Calculated properties

compound  space group  case  theory  result
trigonal HfMoN2  P-3m1  -  DFT-PBEsol  mean density of states in a window of roughly ±0.2 eV centred on EF 0.285 states/eV per atom; average vF 3.869 10⁵ m/s
GeBiInTe4  P2  -  DFT-r2SCAN  mean density of states in a window of roughly ±0.4 eV centred on EF 0.181 states/eV per atom
monoclinic Lu2Si2O7 (lutetium pyrosilicate)  C2/m  -  DFT-PBE  lowest zone-centre optic mode frequency (negative when imaginary) 87.70 cm-1
orthorhombic InAl2PAs2  Imm2  -  MS2  calculated Eg (direct) 1.893 eV
orthorhombic AgCrSiO4  Pnma  -  PBE+U  lattice parameter a 10.71 angstrom; b-axis length 5.959 angstrom; lattice parameter c 5.121 angstrom
orthorhombic WTiO4  Cmmm  -  DFT-PBEsol  incompressibility 256 GPa
rhombohedral Hf2Zr2N3  R3m  -  MACE-MPA-0 (machine-learned potential)  V/N 13.6 Å3/atom
cubic CTiO4  F-43m  -  DFT-PBE  lowest zone-centre optic mode frequency (negative when imaginary) -84.92 cm-1
trigonal SnGe4C  P3m1  -  DFT-r2SCAN  density 5.521 g/cm3; ⟨dNN⟩ 2.270 angstrom; lattice parameter a 3.884 angstrom; lattice parameter c 9.696 angstrom; mean distance d_avg of the 4 nearest atoms from the C site 2.225 angstrom
trigonal CsRbZrF6  P-3m1  +0.75% uniaxial strain along [1-100]  DFT-PBEsol  strain energy 0.023 meV atom⁻¹; applied uniaxial stress (σ > 0 for tension) 0.228 GPa
cubic Ta3Al  Pm-3n  -  EAM (force field)  lowest zone-centre optic mode frequency (negative when imaginary) 74.06 cm-1
cubic SiC7  P-43m  -  LAK  ΔEf 0.43 eV per atom